| formula | symmetry | case | method | remark | result |
|---|---|---|---|---|---|
| Al₅N₃As₂ | I-4m2 | - | r2SCAN+rVV10 | doubtful: it includes the strain energy of another functional's geometry | formation energy -0.94 eV atom⁻¹ |
| Sn₂Mo | P6₂22 | - | HSE06@PBE | - | computed energy gap 0.69 eV |
| HfPtSi2 | Pmn21 | - | DFT-PBEsol | - | cell volume per atom 15.2 Å³/atom |
| orthorhombic PtSi | Pnma | Pd substituting for Pt, under -2% of biaxial strain in the (001) plane, 25% Pd | DFT-PBEsol | - | lattice parameter a 5.473 angstrom; b 3.535 angstrom; c 6.031 angstrom; average nearest-neighbor distance at the 10-coordinate dopant site 2.644 angstrom; lattice volume change on a per-atom basis -0.053 % |